Computed values

r2SCAN+rVV10 predicts that ordered TaW0.5Mo0.5Se4 (P-6m2) has a density of states within about 0.4 eV of the Fermi level of 0.348 states/eV per atom.

r2SCAN gives W3InO9 (P6mm) a lattice constant a of 7.426 Å, a lattice constant c of 3.814 Å, a density of 7.387 g/cm³ and a mean distance to the nearest neighbour of 1.982 Å.

r2SCAN predicts that ordered Ba0.5Ca0.5RuO3 (Pmn21) has a longest distance from Ba to its first shell of neighbours of 3.016 Å.

PET-OMAD-S (machine-learned potential) predicts that Cr2Ir (Fd-3m) (biaxially strained by -0.5% in the (001) plane) has a volume of 11.9 Å³ per atom.

MACE-MPA-0 (machine-learned potential) gives Pd9Ni2Se (P4/mmm) a lowest optical phonon at the zone centre (negative if imaginary) of -55.19 cm⁻¹.

r2SCAN predicts that Fe4Ga3Si (Im-3m) has a volume of 12.1 Å³ per atom.

r2SCAN predicts that TiW2Mn (P4/nmm) has a formation energy of -0.02 eV per atom.

r2SCAN+D3(BJ) predicts that MoTaS2Se2 (P-6m2) has a theoretical band gap of 0.00 eV.